Formula	Symmetry	System	Method	max. d_eff (phase-matched, λ = 1550 nm) [pm/V]	Phase-matched figure of merit d_eff²/n³ at 1550 nm [pm²/V²]	Orientationally averaged second-order non-linear coefficient d for a 1550 nm pump [pm/V]	Largest nonlinear optical coefficient d over all directions at 1550 nm with all waves co-polarised [pm/V]
LaB2N3	No. 189	wavelength: 1550	at 1550 nm, r²SCAN carried to HSE06's gap by Miller's rule	11.40	11.204	10.42	15.10
KNaSb2S4	No. 1	wavelength: 1550	at 1550 nm, r²SCAN carried to HSE06's gap by Miller's rule	5.70	2.65	24.04	54.83